First-principles data

Calculations on InSrPbSbO6 [F-43m, No. 216] (on the lattice of PbSrBiSbO6) with HSE06 (remark: doubtful) yield a hole mass (harmonic mean over directions) of 1.350 m_e.

Calculations on MoW3O12 [Pmm2, No. 25] with PBEsol (remark: doubtful) yield a hole mass (harmonic mean over directions) of 1.634 m_e.

Calculations on KLuTe2 [P63/mmc] with r2SCAN yield a hole mass (harmonic mean over directions) of 0.387 m_e, a shear modulus (Hill average) of 19.59 GPa, a Young's modulus (Hill average) of 48.65 GPa, an elastic constant C11 of 60.96 GPa and an elastic constant C12 of 19.47 GPa.

With LDA, we obtain for tetragonal MoSrO4 a hole mass (harmonic mean over directions) of 2.417 m_e.

Calculations on OsMg6S6O2 [I4/mmm, No. 139] with r2SCAN yield a hole mass (harmonic mean over directions) of 1.710 m_e.

Calculations on Cd5SnS5Se [Cm] (on the lattice of Cd5ZnS5Se) with r2SCAN yield a hole mass (harmonic mean over directions) of 1.732 m_e.

With PBEsol, we obtain for CsPbCO3H [P-6m2, No. 187] (at 1.5 GPa) a hole mass (harmonic mean over directions) of 0.145 m_e.

Calculations on C6H4Br2O2Se [Pc, No. 7] with rVV10 (remark: doubtful) yield a hole mass (harmonic mean over directions) of 4.397 m_e.